Task: estimate the DFT-PBEsol result for a (101)-oriented surface of tetragonal SiU3 (t_film = 9.7 Å).
Answer: surface energy 1.9 J/m²

Q: What does DFT-r2SCAN give for a (11-20)-oriented surface of H2HfTe in R3m (t_film = 10.6 Å)?
A: The surface energy is 0.6 J/m².

Q: What does PET-OMat-S (machine-learned potential) give for a (110)-oriented surface of BPd2 in Pnnm (t_film = 3.5 Å)?
A: The surface energy is 1.2 J/m².

Q: What does optPBE-vdW give for a (110)-oriented surface of Co2Cu2Pt in Immm (t_film = 4.2 Å) (remark: doubtful: it includes the strain energy of another functional's geometry)?
A: The surface energy is 1.6 J/m².